Calculated properties

antipolar o-HfO₂ (Pbca) with 6.25% of cation sites occupied by Y and 3.12% by Mo, fully relaxed, single Hf₂₉Y₂MoO₆₄ SQS by r²SCAN+rVV10 (remark: not checked against measurements) -> energy relative to the polar Pca21 phase -18.9 meV per formula unit
ZrO₂:La,W (12.5 and 6.25 cat%, respectively) in the monoclinic P21/c phase, fully relaxed, single Zr₂₆La₄W₂O₆₄ SQS by HSE06 on r²SCAN+rVV10 geometries (remark: not checked against measurements; the monoclinic phase is strongly distorted) -> energy relative to the polar Pca21 phase -56.9 meV per formula unit
antipolar o-ZrO₂ (Pbca) with 3.12% of cation sites occupied by Mg and 6.25% by Ta, fully relaxed, single Zr₂₉Ta₂MgO₆₄ SQS by HSE06 on r²SCAN+rVV10 geometries (remark: not checked against measurements) -> energy relative to the polar Pca21 phase -6.5 meV per formula unit
P42/nmc tetragonal polymorph of ZrO₂ with 1.56% of the anion sites substituted by N and 1.56% by H, σ = 0, Zr₃₂O₆₂NH supercell by r²SCAN (remark: the same calculation in r2SCAN+rVV10 missed its lab check) -> energy relative to the polar Pca21 phase 29.3 meV per formula unit
monoclinic (P21/c) Hf₀.₅Zr₀.₅O₂ with Sc on 6.25% of cation sites and H on 3.12% of anion sites, fully relaxed, single Hf₁₅Zr₁₅Sc₂O₆₂H₂ SQS by HSE06 on r²SCAN+rVV10 geometries (remark: not checked against measurements) -> energy relative to the polar Pca21 phase -71.1 meV per formula unit
monoclinic (P21/c) HfO2 with Y on 6.25% of the cation sites and H on 3.12% of the anion sites, stress-free, one quasi-random Hf30Y2O62H2 cell by GGA-PBEsol (remark: not checked against measurements) -> energy relative to the polar Pca21 phase -52.7 meV per formula unit
non-polar orthorhombic (Pbcn) HfO2 with S on 3.12% of the anion sites, stress-free, Hf32O62S2 cell by GGA-PBEsol (remark: not checked against measurements) -> energy relative to the polar Pca21 phase 32.0 meV per formula unit
C-doped tetragonal (P42/nmc) HfO₂ with C on 1.56% of anion sites and charge-compensating O vacancies on 1.56% of O sites, σ = 0, Hf₃₂CO₆₂ supercell by r²SCAN+rVV10 (remark: this method missed its lab check; the tetragonal cell is distorted, and is tetragonal only on average) -> energy relative to the polar Pca21 phase 41.0 meV per formula unit
P42/nmc tetragonal Hf₀.₂₅Zr₀.₇₅O₂ containing 3.12% titanium on the metal sites, fully relaxed, single Zr₂₄Hf₇TiO₆₄ SQS by GGA-PBEsol (remark: the same calculation in r2SCAN+rVV10 missed its lab check) -> energy relative to the polar Pca21 phase 32.2 meV per formula unit
monoclinic HfO₂ of space group P21/c doped with Y (12.5% of cation sites) and Ti (6.25% of cation sites), compensated by vacancies on 3.12% of O sites, fully relaxed, single Hf₂₆Y₄Ti₂O₆₂ SQS by HSE06 on r²SCAN+rVV10 geometries (remark: not checked against measurements; the polar phase is strongly distorted) -> energy relative to the polar Pca21 phase -47.1 meV per formula unit
(Ca,W)-codoped HfO₂ in the non-polar Pbcn phase, with Ca on 6.25% and W on 6.25% of cation sites, fully relaxed, single Hf₂₈Ca₂W₂O₆₄ SQS by r²SCAN+rVV10 (remark: not checked against measurements) -> energy relative to the polar Pca21 phase 48.8 meV per formula unit
(La,V)-codoped HfO₂ in the non-polar Pbcn phase, with La on 6.25% and V on 6.25% of cation sites, fully relaxed, single Hf₂₈La₂V₂O₆₄ SQS by HSE06 on r²SCAN+rVV10 geometries (remark: not checked against measurements) -> energy relative to the polar Pca21 phase -21.9 meV per formula unit